Calculated properties

compound & case & method & remark & result \\
\hline
bare Cu(111) & Cl atom (bonded to 3 Cu of the surface; one of 2 alike) of reacted GeCl2 (split into Ge (on Cu) and 2 × Cl (on Cu)), coverage 1.14 per nm² & PBEsol ΔSCF on r²SCAN+rVV10 geometries & its lab check passed, but had no case like this; other products may be lower & core-level Cl 2p3/2 binding energy (from the Fermi level, calibrated to one measured line) 198.37 eV \\
hydroxylated α-Al2O3(0001) termination with 15.3 μ-OH/nm² & Cl atom (in Cl2Hf; bonded to Hf; accepting an H bond from O) of the adsorbed product of the step O-H* + O-HfCl3* → (O)2HfCl2* + HCl (earlier: HfCl4 binds at O-H and loses Cl as HCl), 0.73 nm⁻² coverage & PBEsol ΔSCF on r²SCAN+rVV10 geometries & its lab check passed, but had no case like this; the product may have lower forms & core-level Cl 2p3/2 binding energy (from the vacuum level of the adsorbate-free surface, calibrated to one measured line) 202.81 eV \\
α-cristobalite SiO2(101) with 4.9 single silanols per nm² & Cl atom (in Cl2HHfO; bonded to Hf; one of 2 alike) of the adsorbed product of the step O-HfCl3* + H2O → O-HfCl2(OH)* + HCl (earlier: HfCl4 binds at O-H and loses Cl as HCl), coverage 0.61 per nm² & HSE06 ΔSCF on r²SCAN+rVV10 geometries & its lab check passed, but had no case like this; the product may have lower forms & core-level Cl 2p3/2 binding energy (from the vacuum level of the adsorbate-free surface, calibrated to one measured line) 204.95 eV \\
0.5 ML O(3-fold hollow)/Mo(110)-(2×1) & Cl atom (bonded to 3 Mo of the surface; one of 2 alike) of reacted Cl2 (split into 2 × Cl (on Mo)), 0.89 nm⁻² coverage & PBEsol ΔSCF on r²SCAN+rVV10 geometries & other products may be lower & core-level Cl 2p3/2 binding energy (from the Fermi level, calibrated to one measured line) 199.04 eV \\
pristine ruthenium (0001) substrate & Cl atom (in Cl4Mo; bonded to Mo, and to Ru of the surface; one of 2 alike) of the adsorbed product of the step MoCl5 → MoCl4* + Cl*, 0.99 nm⁻² coverage & PBEsol ΔSCF on r²SCAN+rVV10 geometries & its lab check passed, but had no case like this; the product may have lower forms & core-level Cl 2p3/2 binding energy (from the Fermi level, calibrated to one measured line) 198.62 eV \\
bare Si(100), with buckled dimers (p(2×2)) & Cl atom (bonded to Zr; one of 2 alike) of intact adsorbed ZrCl4, coverage 0.85 per nm² & PBEsol ΔSCF on r²SCAN+rVV10 geometries & its lab check passed, but had no case like this; partly dissociated, with a bond stretched by over 18%; at best metastable, as a reacted form is lower & core-level Cl 2p3/2 binding energy (from the vacuum level of the adsorbate-free surface, calibrated to one measured line) 203.18 eV \\
amorphous InGaZnO4 with 6.9 OH per nm² & Cl atom (bonded to Ga of the surface) of reacted MoO2Cl2 (split into ClMoO2 (on O) and Cl (on Ga)), coverage 0.86 per nm² & r²SCAN ΔSCF on r²SCAN+rVV10 geometries & its lab check passed, but had no case like this; one small patch, and a learned potential made the glass; the surface is metastable, as it has a lower form; other products may be lower & core-level Cl 2p3/2 binding energy (from the vacuum level of the adsorbate-free surface, calibrated to one measured line) 203.51 eV \\
Ir(111) surface with a 1/4 ML (2×2) oxygen overlayer in fcc hollow sites & Cl atom (in Cl2P; bonded to P) of reacted PCl3 (split into Cl2P (on Ir and O) and Cl (on Ir)), 0.98 nm⁻² coverage & r²SCAN ΔSCF on r²SCAN+rVV10 geometries & its lab check passed, but had no case like this; other products may be lower & core-level Cl 2p3/2 binding energy (from the Fermi level, calibrated to one measured line) 199.02 eV \\
hydroxylated (-111) surface of monoclinic ZrO2 with 4.5 bridging OH groups per nm² & Cl atom (bonded to Zr of the surface; accepting 2 H bonds from O) of reacted SiMe3Cl (split into C3H9Si (on O) and Cl (on Zr)), 0.75 nm⁻² coverage & HSE06 ΔSCF on r²SCAN+rVV10 geometries & its lab check passed, but had no case like this; other products may be lower & core-level Cl 2p3/2 binding energy (from the vacuum level of the adsorbate-free surface, calibrated to one measured line) 202.61 eV \\
(0001) face of beta-Si3N4 bearing 6.0 NH2 and 6.0 NH species per square nanometre & Cl atom (in Cl3Zr; bonded to Zr; accepting an H bond from N; one of 2 alike) of the adsorbed product of the step N-H* + ZrCl4 → N-ZrCl3* + HCl, 0.67 nm⁻² coverage & HSE06 ΔSCF on r²SCAN+rVV10 geometries & its lab check passed, but had no case like this; the product may have lower forms & core-level Cl 2p3/2 binding energy (from the vacuum level of the adsorbate-free surface, calibrated to one measured line) 201.53 eV \\
AlN(0001) slab with a mixed top termination of 75% Al–OH and 25% Al–H2O & Cl atom (bonded to Hf; accepting 3 H bonds from O; one of 4 alike) of intact adsorbed HfCl4, 1.00 nm⁻² coverage & r²SCAN ΔSCF on r²SCAN+rVV10 geometries & its lab check passed, but had no case like this; the slab has an unscreened polarization field; the surface is metastable, as it has a lower form; the slab's own field lowers the top's lines by roughly 0.55 eV against the substrate's; at best metastable, as a reacted form is lower; a bond of the surface opens & core-level Cl 2p3/2 binding energy (from the vacuum level of the adsorbate-free surface, calibrated to one measured line) 202.51 eV \\
pristine RuAl (110) facet & Cl atom (in ClGe; bonded to Ge) of reacted GeCl4 (split into ClGe (on Ru) and 3 × Cl (on Al and Ru)), 1.00 nm⁻² coverage & PBEsol ΔSCF on r²SCAN+rVV10 geometries & its lab check passed, but had no case like this; other products may be lower; a charge-transfer final state, so the main line may lie higher & core-level Cl 2p3/2 binding energy (from the Fermi level, calibrated to one measured line) 198.49 eV \\